According to r2SCAN, neutral V_Mg (next to 3 S and 1 Se) in MgCdSSe (Cm) (supercell size: 36 atoms) has a net μ_spin per cell of 2 μB and a highest spin moment of any atom of 0.502 μB. At the HISS level, Sc_Zr in Zr₂MoB₆ (P6/mmm) (substituted fraction x = 1/12) shows a density of electronic states g(E) within roughly 0.4 eV on either side of the Fermi level of 0.207 states/eV per atom. At the optPBE-vdW level, Rh3Cu (C2/m) shows a density of electronic states g(E) within roughly 0.4 eV on either side of the Fermi level of 1.462 states/eV per atom. At the HSE06 level, neutral Siᵢ in CuRhSiS₄ (Imma) (supercell size: 56 atoms) shows a theoretical largest energy gap near the Fermi level of 0.893 eV and a theoretical gap between the highest occupied and lowest unoccupied levels of 0.752 eV. According to PBEsol, Zr3FeCo2Ga3 (P-62m) has a formation enthalpy of -0.55 eV/atom. At the LDA level, Ni₂AuIn₄ (R3̄m) shows a density of electronic states g(E) within roughly 0.2 eV on either side of the Fermi level of 0.473 states/eV per atom. At the PBEsol level, the (10-10) surface of Pt3Pd2Cu (P-3m1) (9.4 Å film) shows an E_vac − EF of 5.31 eV. At the PBEsol+DMFT level, a (100) slab of Mn₂Hg₅ (ca. 10 Å thick) shows a largest lasting magnetic moment of any d shell in the paramagnetic regime of 3.732 μB and a largest instantaneous d-shell magnetic moment of 3.800 μB. According to r2SCAN, the (010) surface of CoPt3Ni3 (Imm2) (9.0 Å film) has an E_vac − EF of 5.05 eV. At the HSE06 level, a (100)-oriented Ba₂InO₃Br surface (P4/nmm) (d_slab = 8.5 Å) shows a theoretical direct band gap of 2.964 eV. According to r²SCAN+rVV10, Ge_As in BaZrAs₂O₈ (C2/m) (substituted fraction x = 1/8) has a theoretical largest energy gap near the Fermi level of 3.486 eV and a theoretical gap between the highest occupied and lowest unoccupied levels of 1.183 eV. According to PET-MAD-S 1.6 (machine-learned potential), a neutral P-on-Cu antisite in FrNa2Cu3P2 (R-3m) (32-atom cell, from the pure elements) has a formation enthalpy of 1.16 eV. According to HSE06, neutral Y_K (site 1 of 2) in K₂YSbS₄ (P2/m) (supercell size: 32 atoms) (remark: doubtful) has a theoretical largest energy gap near the Fermi level of 1.274 eV, a net μ_spin per cell of 0.500 μB and a highest spin moment of any atom of 0.223 μB. According to PBEsol, Bi_Sn (site 3 of 3) in Ca₂AgZn₃Sn₄ (C222) (substituted fraction x = 1/12) has a cell length a of 6.369 Å, a lattice parameter b of 6.362 Å, a c-axis length of 11.49 Å, an average distance from the impurity site to the 5 nearest atoms of 2.847 Å and a volumetric strain based on volume per atom of 1.070 %. According to HSE06, Zr3FeCu (C2/m) (remark: doubtful: it includes the strain energy of another functional's geometry) has a formation enthalpy of 0.18 eV/atom. According to HSE06, the (110) surface of Gd3CuO6 (P-1) (8.8 Å film) (remark: doubtful: the cells may differ in a second way, such as a distortion that only some of them made, so their differences needn't come from the stated change) has a theoretical electronic band gap of 1.82 eV.